formula, space group, method, result
Ni7RhPt2, P-1, r2SCAN, "sizes of spin moments (with spin-orbit coupling, Rh) 0.56 μB; sizes of spin moments (with spin-orbit coupling, Pt) 0.27 μB; net spin moment (with spin-orbit coupling) 6.64 μB per formula unit"
C14H12CdN8S2, C2/c, r2SCAN+rVV10, energy above hull 236 meV/atom; cohesive energy 4.90 eV/atom; density 1.89 g/cm³
AgIrF6, C2/m, HSE06, calculated least direct gap 1.51 eV
Y4FeAl, C2/m, r2SCAN, mean Bader charge (Y) 1.12 e; mean Bader charge (Fe) -2.02 e; mean Bader charge (Al) -2.44 e